{"formula": "Mn3Sb4(N2H4)2(OH)2S8", "sg": "P-1, triclinic", "case": "(001)-oriented surface, outermost layer Sb, subsurface S, S, Sb and S", "xc": "r2SCAN+rVV10", "surface energy γ [J/m2]": 0.51}